{"compound": "Mg₅Zr₄", "system": "(101) slab, film thickness ca. 8 Å, Miller indices {103} referred to the underlying tetragonal lattice", "method": "rev-vdW-DF2", "calculated VBM–CBM gap [eV]": 0.00}
{"compound": "trigonal HfZr₂Co₃ (101̄0)", "space_group": "P3̄m1", "system": "film 3.8 angstroms in thickness", "method": "PBEsol+DMFT", "largest long-lived d-shell local moment in the paramagnetic state [μB]": 0.161, "highest instantaneous on-site magnetic moment of the d electrons [μB]": 1.450, "quasiparticle mass enhancement 1/Z": 1.196}
{"compound": "tetragonal Y₂CoAg", "space_group": "P4/mmm", "system": "substitutional Ni on the Co site (NiCo), sublattice concentration 1/8", "method": "BEEF-vdW", "near-Fermi-level density of states (DOS, window half-width ≈ 0.4 eV) [states/eV per atom]": 0.755, "spin polarization ratio near the Fermi energy [%]": -2.38, "total spin magnetic moment of the cell [μB]": 3.727, "maximum local spin moment [μB]": 0.918}
{"compound": "tetragonal RhPd₂In₄", "space_group": "I4/mmm", "system": "neutral Pd-on-Rh antisite (PdRh), 28-atom supercell", "method": "r²SCAN", "mean outward relaxation of the nearest neighbours around the defect [Å]": 0.024, "max. displacement of host atoms [Å]": 0.026}
{"compound": "WTi2VC4", "space_group": "R3m", "system": "(11-20) surface, 7.5 Å film", "method": "r²SCAN", "average nearest-neighbor distance ⟨d_NN⟩ [Å]": 2.019, "slab thickness d between the centres of the outermost atoms [Å]": 6.228, "smallest interatomic separation [Å]": 1.891}
{"compound": "monoclinic Rb₂Li₄Ac₂Bi₃Sb", "space_group": "Cm", "method": "r²SCAN", "incompressibility [GPa]": 24}
{"compound": "triclinic Sr₂Mg₂Sb₃", "space_group": "P1̄", "system": "neutral missing Sr atom (VSr) (11-fold site), 28-atom supercell, referenced to the pure elements", "method": "HSE", "remark": "doubtful: it includes the strain energy of another functional's geometry", "E_form [eV]": 4.35}
{"compound": "monoclinic Ag₂Te₂S", "space_group": "C2/m", "method": "SG4", "E_f [eV atom⁻¹]": 0.05}
{"compound": "hexagonal Sc₃CoAl₃Sn₂ (101̄0)", "space_group": "P6̄2m", "system": "film 6.0 angstroms in thickness", "method": "r²SCAN", "γ_surf [J m⁻²]": 1.13}
{"compound": "orthorhombic MoNiB₂ (001)", "space_group": "Pnma", "system": "film 13.4 angstroms in thickness", "method": "r2SCAN-L", "E_vac − E_F [eV]": 4.51}
{"compound": "monoclinic HfZrSSe₃", "space_group": "Cm", "system": "2D form, 3L", "method": "r2SCAN+D3(BJ)", "cleavage energy E_cl [J m⁻²]": 0.36}
{"compound": "Li4Sr3Ge2N6", "space_group": "C2/m", "system": "C substituting for N (5-fold site), 1 in 18", "method": "vdW-DF", "total spin magnetic moment of the cell [μB]": 1, "maximum local spin moment [μB]": 0.490}
{"compound": "orthorhombic V₁₁Ir", "space_group": "Immm", "method": "vdW-DF-C09", "remark": "doubtful: it includes the strain energy of another functional's geometry", "E_f [eV atom⁻¹]": -0.20}
{"compound": "tetragonal Fe₂GeSi (110)", "space_group": "P4/mmm", "system": "film 3.9 angstroms in thickness", "method": "GGA-PBEsol", "net magnetization [μB per atom]": 0.70}
{"compound": "monoclinic In₂GaP₂As (010)", "space_group": "Cm", "system": "film 8.2 angstroms in thickness", "method": "HSE", "γ_surf [J m⁻²]": 0.62}
{"compound": "B2 TiRu", "space_group": "Pm3̄m", "method": "LDA", "near-Fermi-level density of states (DOS, window half-width ≈ 0.4 eV) [states/eV per atom]": 0.313}
{"compound": "monoclinic WCl₃Br", "space_group": "C2/m", "method": "r2SCAN+D3(BJ)", "unit-cell edge length a [Å]": 12.14, "b-axis length [Å]": 6.605, "c lattice constant [Å]": 8.040, "conventional-cell β [deg]": 130.4}
{"compound": "monoclinic HfTaSSe₃", "space_group": "Pm", "method": "r²SCAN", "near-Fermi-level density of states (DOS, window half-width ≈ 0.2 eV) [states/eV per atom]": 0.341}
{"compound": "BeZn2Te3", "space_group": "Imm2", "system": "(100) surface, 4.2 Å film", "method": "HSE12", "remark": "doubtful: it includes the strain energy of another functional's geometry", "γ_surf [J m⁻²]": 0.24}
{"compound": "rhombohedral Sc₄Rh₂CuZn", "space_group": "R3̄m", "system": "neutral missing Sc atom (VSc) (8-fold site), 32-atom supercell, referenced to the pure elements", "method": "BLYP", "remark": "doubtful: it includes the strain energy of another functional's geometry", "E_form [eV]": 1.73}
{"compound": "monoclinic ScAg₃AsPO₈", "space_group": "Cm", "method": "HSE", "E_f [eV atom⁻¹]": -1.73}
{"compound": "orthorhombic CrGe₂ (001)", "space_group": "Pnma", "system": "film 8.2 angstroms in thickness", "method": "r²SCAN", "net magnetization [μB per atom]": 0.72}
{"compound": "triclinic Nb₁₀Ga₃Sn₃", "space_group": "P1", "system": "neutral H interstitial (Hᵢ), 32-atom supercell, referenced to the pure elements", "method": "r2SCAN-L", "remark": "doubtful: it includes the strain energy of another functional's geometry", "E_form [eV]": -0.34}
{"compound": "copper molybdate-III (010)", "system": "film 9.7 angstroms in thickness", "method": "r²SCAN", "remark": "not the ground state; doubtful: two programs disagree under PBEsol", "maximum local spin moment [μB]": 0.699}